Task: estimate the r²SCAN result for Ca₂Pd₃As (space group R3̄m, no. 166).
Answer: D(E) averaged from about 0.2 eV below to about 0.2 eV above E_F 0.422 states/eV per atom

Task: estimate the HSE06 result for Ca₂NiPtGa (space group Imm2, no. 44) (under 3 GPa).
Answer: D(E) averaged from about 0.2 eV below to about 0.2 eV above E_F 0.359 states/eV per atom

Task: estimate the r²SCAN result for Sc₂CSb (space group P6₃/mmc, no. 194).
Answer: D(E) averaged from about 0.2 eV below to about 0.2 eV above E_F 0.286 states/eV per atom

Q: What does HSE06 give for SnTe₃ (space group P4/mmm, no. 123) (remark: doubtful: the k-mesh, or the interpolation on it, may be too coarse)?
A: The D(E) averaged from about 0.2 eV below to about 0.2 eV above E_F is 0.376 states/eV per atom and the mean Fermi velocity ⟨v_F⟩ is 12.89 10⁵ m/s.

Task: estimate the LDA result for MgTi₂Pd₃ (space group P4/mmm, no. 123).
Answer: D(E) averaged from about 0.2 eV below to about 0.2 eV above E_F 1.075 states/eV per atom

Q: What does WC give for ZrIn6 (space group Fm-3m)?
A: The D(E) averaged from about 0.2 eV below to about 0.2 eV above E_F is 0.512 states/eV per atom.

Q: What does r²SCAN+rVV10 give for Ti₂ZnIn (space group P4/mmm, no. 123)?
A: The D(E) averaged from about 0.2 eV below to about 0.2 eV above E_F is 0.914 states/eV per atom and the mean Fermi velocity ⟨v_F⟩ is 3.302 10⁵ m/s.

Task: estimate the HSE12 result for YTiB₄ (space group P6/mmm, no. 191) (with the lattice vectors of YZrB₄).
Answer: D(E) averaged from about 0.2 eV below to about 0.2 eV above E_F 0.204 states/eV per atom

Task: estimate the vdW-DF result for HgAl₂ (space group Fm3̄m, no. 225) (with the lattice vectors of AuAl₂).
Answer: D(E) averaged from about 0.2 eV below to about 0.2 eV above E_F 0.246 states/eV per atom and mean Fermi velocity ⟨v_F⟩ 10.56 10⁵ m/s

Task: estimate the HSE12s result for Mo₃Rh₂Pt (space group P4/mmm, no. 123).
Answer: D(E) averaged from about 0.2 eV below to about 0.2 eV above E_F 0.424 states/eV per atom

Task: estimate the rSCAN result for Ta₂AuAl (space group P4/mmm, no. 123).
Answer: D(E) averaged from about 0.2 eV below to about 0.2 eV above E_F 0.510 states/eV per atom and mean Fermi velocity ⟨v_F⟩ 4.201 10⁵ m/s

Task: estimate the LDA result for Zr₃V₂Zn (space group P4/mmm, no. 123) (with the lattice vectors of Zr₃Ti₂Zn).
Answer: D(E) averaged from about 0.2 eV below to about 0.2 eV above E_F 1.417 states/eV per atom

Task: estimate the N12 result for NiAlGe (space group F4̄3m, no. 216) (under 12 GPa).
Answer: D(E) averaged from about 0.2 eV below to about 0.2 eV above E_F 0.301 states/eV per atom and mean Fermi velocity ⟨v_F⟩ 9.794 10⁵ m/s

Q: What does r²SCAN give for C15 LaNi₂?
A: The D(E) averaged from about 0.2 eV below to about 0.2 eV above E_F is 0.552 states/eV per atom.

Q: What does r²SCAN give for Au2Cu3In (space group P-6m2)?
A: The D(E) averaged from about 0.2 eV below to about 0.2 eV above E_F is 0.273 states/eV per atom, the direction-averaged Drude plasma frequency is 7.235 eV, the Drude ħω_p (ab-plane component) is 7.293 eV, the intraband plasma frequency ω_p (E ∥ c) is 7.119 eV, the (ρλ)_avg over directions is 10.45 10⁻¹⁶ Ω m² and the (ρλ)_ab is 9.935 10⁻¹⁶ Ω m².

Task: estimate the LAK result for BaPt (space group R3̄m, no. 166) (remark: doubtful).
Answer: D(E) averaged from about 0.2 eV below to about 0.2 eV above E_F 0.723 states/eV per atom and mean Fermi velocity ⟨v_F⟩ 2.462 10⁵ m/s

Task: estimate the PBEsol result for IrRe₃ (space group Pm3̄m, no. 221).
Answer: D(E) averaged from about 0.2 eV below to about 0.2 eV above E_F 0.746 states/eV per atom, mean Fermi velocity ⟨v_F⟩ 5.553 10⁵ m/s, direction-averaged Drude plasma frequency 7.819 eV and (ρλ)_avg over directions 5.821 10⁻¹⁶ Ω m²

Task: estimate the vdW-DF-cx result for LaPtCuGa (space group R3m).
Answer: D(E) averaged from about 0.2 eV below to about 0.2 eV above E_F 0.581 states/eV per atom and mean Fermi velocity ⟨v_F⟩ 5.081 10⁵ m/s

Task: estimate the LDA result for Rh₂PdSn (space group I4/mmm, no. 139).
Answer: D(E) averaged from about 0.2 eV below to about 0.2 eV above E_F 1.265 states/eV per atom and mean Fermi velocity ⟨v_F⟩ 2.655 10⁵ m/s

Task: estimate the r²SCAN result for B2 TiRu (space group Pm-3m) (-3% uniaxial strain along [111]).
Answer: D(E) averaged from about 0.2 eV below to about 0.2 eV above E_F 0.226 states/eV per atom, mean Fermi velocity ⟨v_F⟩ 7.554 10⁵ m/s, strain energy E_s 10.70 meV/atom and σ_uniaxial (tensile > 0) -7.988 GPa

Q: What does HSE06 give for CdEr3N (space group Pm-3m)?
A: The D(E) averaged from about 0.2 eV below to about 0.2 eV above E_F is 0.323 states/eV per atom, the spin polarization ratio near the Fermi energy is -31.75 % and the maximum spin magnetic moment on a single atom is 3.002 Bohr magnetons.

Task: estimate the LDA result for LuTe (space group P6̄m2, no. 187) (with the lattice vectors of ZrTe).
Answer: D(E) averaged from about 0.2 eV below to about 0.2 eV above E_F 0.920 states/eV per atom and mean Fermi velocity ⟨v_F⟩ 3.918 10⁵ m/s

Q: What does HSE03 give for TaPd₂Ni (space group P4/mmm, no. 123) (under biaxial strain of -3.6% in the (001) plane)?
A: The D(E) averaged from about 0.2 eV below to about 0.2 eV above E_F is 0.702 states/eV per atom, the spin polarization ratio near the Fermi energy is 75.76 %, the maximum spin magnetic moment on a single atom is 0.418 Bohr magnetons, the strain energy E_s is 42.72 meV/atom and the direction-averaged in-plane stress σ_ip (positive for tension) is -14.31 GPa.

Task: estimate the HSE06 result for Co₂Al₃ (space group P3̄m1, no. 164).
Answer: D(E) averaged from about 0.2 eV below to about 0.2 eV above E_F 0.557 states/eV per atom, shear modulus (VRH average) 83.84 GPa, VRH Young's modulus 213.3 GPa, C11 267.4 GPa, C12 109.4 GPa and C13 84.72 GPa

Task: estimate the MS-PBEl result for Sr2Cu (space group Pnnm).
Answer: D(E) averaged from about 0.2 eV below to about 0.2 eV above E_F 0.681 states/eV per atom

Q: What does r²SCAN give for La₂CoRh₂Ni (space group C2/m, no. 12) (uniaxial strain ∥ [010]: +1.6%, transverse dimensions constant)?
A: The D(E) averaged from about 0.2 eV below to about 0.2 eV above E_F is 0.731 states/eV per atom, the strain energy E_s is 2.448 meV/atom and the σ_uniaxial (tensile > 0) is 2.774 GPa.

Task: estimate the PBEsol result for NiAuIn (space group Imma, no. 74) (uniaxially strained by +1% along [010]).
Answer: D(E) averaged from about 0.2 eV below to about 0.2 eV above E_F 0.464 states/eV per atom, strain energy E_s 0.350 meV/atom and σ_uniaxial (tensile > 0) 0.737 GPa

Q: What does HISS give for B19′ NiTi (uniaxially strained by +1% along [100])?
A: The D(E) averaged from about 0.2 eV below to about 0.2 eV above E_F is 0.266 states/eV per atom, the mean Fermi velocity ⟨v_F⟩ is 4.443 10⁵ m/s, the strain energy E_s is 0.531 meV/atom and the σ_uniaxial (tensile > 0) is 1.379 GPa.

Task: estimate the TASK result for HfFe₅ (space group Cmmm, no. 65).
Answer: D(E) averaged from about 0.2 eV below to about 0.2 eV above E_F 0.766 states/eV per atom, spin polarization ratio near the Fermi energy -55.10 % and maximum spin magnetic moment on a single atom 2.891 Bohr magnetons

Task: estimate the PBEsol result for Y₂FeZnO₆ (space group R3̄, no. 148) (with the lattice vectors of La₂FeZnO₆).
Answer: D(E) averaged from about 0.2 eV below to about 0.2 eV above E_F 0.603 states/eV per atom, spin polarization ratio near the Fermi energy -100 % and maximum spin magnetic moment on a single atom 1.611 Bohr magnetons

Q: What does PBEsol give for GaAl₂NAs₂ (space group Imm2, no. 44)?
A: The D(E) averaged from about 0.2 eV below to about 0.2 eV above E_F is 0.038 states/eV per atom, the shear modulus (VRH average) is 49.04 GPa, the VRH Young's modulus is 124.6 GPa, the Poisson's ratio from the Hill-averaged bulk and shear moduli is 0.271, the longitudinal wave speed c_L in a polycrystal is 5.957 km s⁻¹ and the transverse elastic wave velocity in the polycrystal is 3.341 km s⁻¹.

Q: What does HSE03 give for Pd2PtAl (space group P4/mmm)?
A: The D(E) averaged from about 0.2 eV below to about 0.2 eV above E_F is 0.356 states/eV per atom and the mean Fermi velocity ⟨v_F⟩ is 7.853 10⁵ m/s.